First-principles data

1. AgCa<sub>2</sub>O<sub>6</sub>Os [Fm-3m]: WC D(E) averaged from about 0.2 eV below to about 0.2 eV above E<sub>F</sub> 0.764 states/eV per atom, spin polarization near the Fermi level 55.96 %, largest local magnetic moment (spin contribution) 0.670 Bohr magnetons
2. Cs2ClBr [P4/mmm], +1.2% biaxial strain in the (001) plane: DFT (LDA) strain energy per atom 1.474 meV per atom, mean in-plane stress (negative in compression) 0.572 GPa
3. Bi<sub>2</sub>Cl<sub>2</sub>OS [P-4m2]: PW91 calculated bandgap energy 1.25 eV
4. IrPdSi<sub>4</sub>Ti<sub>2</sub> [Pm], biaxially strained by +3% in the (001) plane: DFT-PBE D(E) averaged from about 0.2 eV below to about 0.2 eV above E<sub>F</sub> 0.582 states/eV per atom, strain energy per atom 9.170 meV per atom, mean in-plane stress (negative in compression) 2.898 GPa